Computed values

| Crystal | System | Theory | Remark | Internuclear distance of the carbon-hydrogen bond [Å] | Internuclear distance of the carbon-nitrogen bond [Å] | Carbon–carbon bond length [Å] | Height along the surface normal, measured from the adsorbate-free slab's topmost heavy atom [Å] |
|---|---|---|---|---|---|---|---|
| CH₃-terminated amorphous SiO₂ (4.1 Si-CH₃ nm⁻²) | C atom (in a molecule with no bond to the surface; bonded to 2 H, N and C; one of 4 alike) of intact adsorbed Zr(NEtMe)4, adsorption density 0.69 nm⁻² | r2SCAN+rVV10 | one small patch, and a learned potential made the glass | 1.10 | 1.45 | 1.53 | 2.9 |